Simulation summary

| compound | system | theory | remark | result |
|---|---|---|---|---|
| H-passivated Si(001)-(2×1) | reaction BCl3(g) + H* → BCl2* + HCl(g) (exchange with a surface group; the two bonds swap partners) at a surface Si atom, surface supercell of 2.36 nm² | transition-state theory on ωB97M-V//r²SCAN+rVV10 | not checked against measurements | lg(r/s⁻¹) per free surface site, gas → TS, 1 Torr, 400 °C -8.6; lg(r/s⁻¹) per free surface site, gas → TS, 1 Torr, 600 °C -6.1; lg(r/s⁻¹) per free surface site, gas → TS, 1 Torr, 800 °C -4.4; lg(r/s⁻¹) per free surface site, gas → TS, 1 Torr, 1000 °C -3.2; log₁₀ of the first-order rate constant for reaction from the adsorbed state, in s⁻¹, at 400 °C -0.3; log₁₀ of the first-order rate constant for reaction from the adsorbed state, in s⁻¹, at 600 °C 2.6 |
| clean Si(001)-2×1 | reaction AsH3(g) → AsH2* + H* (dissociative adsorption; AsH2 goes to the Si atom and H to the Ge atom) at the two atoms of one dimer (bare Si and bare Ge), 2.36 nm² cell | transition-state theory on RPBE//r²SCAN+rVV10 | r2SCAN+rVV10 missed its lab check on barriers | lg(r/s⁻¹) per free surface site, gas → TS, 1 Torr, 400 °C 0.3; lg(r/s⁻¹) per free surface site, gas → TS, 1 Torr, 600 °C 0.8; lg(r/s⁻¹) per free surface site, gas → TS, 1 Torr, 800 °C 1.2; lg(r/s⁻¹) per free surface site, gas → TS, 1 Torr, 1000 °C 1.4; log₁₀ of the first-order rate constant for reaction from the adsorbed state, in s⁻¹, at 400 °C 7.9; log₁₀ of the first-order rate constant for reaction from the adsorbed state, in s⁻¹, at 600 °C 9.0 |
| OH-terminated SiO2(101) (α-cristobalite, single silanols, 4.9 OH nm⁻²) | etch step (*O)2GeF2 + HCl(g) → (*O)GeClF2 + *OH (HCl breaking the Ge-O back bond; once the site has reacted with 1 HF; Ge in place of the reacting Si atom), in-plane cell area of 1.63 nm² | transition-state theory on HSE06-D3(BJ)//r²SCAN+rVV10 | r2SCAN+rVV10 missed its lab check on barriers | common logarithm of the rate in s⁻¹ per empty site for crossing the barrier from the gas at 1 Torr and 25 °C -9.2; common logarithm of the rate in s⁻¹ per empty site for crossing the barrier from the gas at 1 Torr and 250 °C -4.3; common logarithm of the rate in s⁻¹ per empty site for crossing the barrier from the gas at 1 Torr and 600 °C -1.5; base-10 logarithm of the first-order rate constant in s⁻¹ for reaction of the adsorbed reactant at 25 °C -5.5; base-10 logarithm of the first-order rate constant in s⁻¹ for reaction of the adsorbed reactant at 250 °C 2.1; base-10 logarithm of the first-order rate constant in s⁻¹ for reaction of the adsorbed reactant at 600 °C 6.1 |
| 4H-SiC(0001), otherwise H-terminated | reaction SiH2(g) + CH3* → CH2(SiH3)* (insertion in a surface bond) at a surface Si atom, H bonded to a neighbouring Si, A = 0.98 nm² per cell | transition-state theory on rev-vdW-DF2//r²SCAN+rVV10 | not checked against measurements; a structure isn't fully relaxed | lg(r/s⁻¹) per free surface site, gas → TS, 1 Torr, 1100 °C 0.9; lg(r/s⁻¹) per free surface site, gas → TS, 1 Torr, 1350 °C 1.2; lg(r/s⁻¹) per free surface site, gas → TS, 1 Torr, 1600 °C 1.5 |
| β-Si3N4(0001) with OH and NH coverages of 6.0 and 6.0 nm⁻² | etch step (*N)SiF3 + HCl(g) → *NH + SiClF3(g) (HCl breaking the last Si-N back bond; once the site has reacted with 2 HF), in-plane cell area of 1.50 nm² | transition-state theory on RPBE//r²SCAN+rVV10 | r2SCAN+rVV10 missed its lab check on barriers; the reference surface relaxed to a lower form; the surface is metastable, as it has a lower form | common logarithm of the rate in s⁻¹ per empty site for crossing the barrier from the gas at 1 Torr and 25 °C -18.1; common logarithm of the rate in s⁻¹ per empty site for crossing the barrier from the gas at 1 Torr and 250 °C -9.4; common logarithm of the rate in s⁻¹ per empty site for crossing the barrier from the gas at 1 Torr and 600 °C -4.7 |
| clean Ge(111)-(2×2) adatom reconstruction | reaction Si2H6(g) → Si2H5* + H* (dissociative adsorption; Si2H5 goes to the Ge rest atom and H to the Ge adatom) at an adatom and the nearest rest atom (bare Ge and bare Ge), surface supercell of 1.66 nm² | transition-state theory on RPBE//r²SCAN+rVV10 | r2SCAN+rVV10 missed its lab check on barriers; a lower path may exist | lg(r/s⁻¹) per free surface site, gas → TS, 1 Torr, 300 °C -7.7; lg(r/s⁻¹) per free surface site, gas → TS, 1 Torr, 400 °C -6.3; lg(r/s⁻¹) per free surface site, gas → TS, 1 Torr, 500 °C -5.2 |
| uncovered Pt(111) surface | etch step SF6(g) → 3 F (each on 1 Pt) + SF3 (near the surface, with no covalent bond to it), where the SF3 is held as a cation (SF6 breaking its S-F bond), cell area 1.07 nm² | transition-state theory on rev-vdW-DF2//r²SCAN+rVV10 | not checked against measurements; a structure isn't fully relaxed; its electronic state is in doubt | log10 of the pseudo-first-order rate constant in s⁻¹ per free site, from the gas at 1 Torr and 25 °C -6.4; log10 of the pseudo-first-order rate constant in s⁻¹ per free site, from the gas at 1 Torr and 250 °C -1.6; log10 of the pseudo-first-order rate constant in s⁻¹ per free site, from the gas at 1 Torr and 600 °C 1.3; log10 of the first-order rate constant in s⁻¹ for reaction of the adsorbed reactant at 25 °C 1.2; log10 of the first-order rate constant in s⁻¹ for reaction of the adsorbed reactant at 250 °C 7.0 |